Mg on In's site next to Si on In's site in bixbyite In2O3 (Ia-3) (charge 0, C1 symmetry) was studied in r2SCAN meta-GGA (remark: the structure may be metastable in r2SCAN; further local modes may be missing), where its average Si–O bond length over 4 bonds to the defect Si equals 1.689 Å, its average Mg–O bond length over 3 bonds to the defect Mg equals 2.100 Å and its net integrated spin magnetization equals 0 μB.